DFT results

compound; system; theory; remark; E_seg relative to a substitutional site in bulk Ir (negative if bound) [eV]
W at the Σ5 (210)[001] symmetric tilt grain boundary in fcc Ir; substituting on the most compressed Ir site, one solute atom per 0.83 nm²; r²SCAN; this method missed its lab check; 0.15